{"compound": "SrPd4BiAs2", "space_group": "P4/mmm", "method": "DFT (r2SCAN)", "electrons per atom (filled shells, Pd 4d)": 9.4, "band centre from the Fermi level (filled shells, Pd 4d) [eV]": -3.08, "electrons per atom (filled shells, Bi 6s)": 1.7, "band centre from the Fermi level (filled shells, Bi 6s) [eV]": -11.52, "electrons per atom (filled shells, Bi 6p)": 3.3, "band centre from the Fermi level (filled shells, Bi 6p) [eV]": -3.76}
{"compound": "ordered Hf0.5Ti0.5Cu2Al", "space_group": "P4/mmm", "method": "DFT (r2SCAN)", "electrons per atom (filled shells, Hf 5d)": 3.5, "band centre from the Fermi level (filled shells, Hf 5d) [eV]": -3.10, "electrons per atom (filled shells, Ti 3d)": 3.1, "band centre from the Fermi level (filled shells, Ti 3d) [eV]": -2.38, "electrons per atom (filled shells, Cu 3d)": 9.7, "band centre from the Fermi level (filled shells, Cu 3d) [eV]": -4.03}
{"compound": "LaY9Si8", "space_group": "P21", "method": "DFT (r2SCAN)", "electrons per atom (filled shells, Si 3p)": 3.1, "band centre from the Fermi level (filled shells, Si 3p) [eV]": -2.43}
{"compound": "RbPdTe", "space_group": "C2/m", "method": "r2SCAN+rVV10", "electrons per atom (filled shells, Te 5p)": 4.7, "band centre from the Fermi level (filled shells, Te 5p) [eV]": -2.71}